DFT results

We ran DFT-r2SCAN on a neutral Ag monovacancy (VAg) in Rb<sub>2</sub>AgCl<sub>7</sub> in C2/m (40-atom supercell, referenced to the pure elements) and found that its formation energy is 2.5 eV.

When a neutral Sc vacancy (site 1 of 2) in Sc3SiSe2 in C2/c (36-atom cell, from the pure elements) is calculated with DFT-r2SCAN (remark: doubtful), the formation energy is 2.9 eV.

We ran DFT-r2SCAN on a neutral Ta vacancy (site 2 of 4) in Ta4NbCN4 in P3m1 (40-atom cell, from the pure elements) and found that its formation energy is 3.8 eV.

When a neutral O interstitial in Bi2InO4F in C2/m (24-atom cell, from the pure elements) is calculated with DFT-HSE06, the formation energy is 2.1 eV.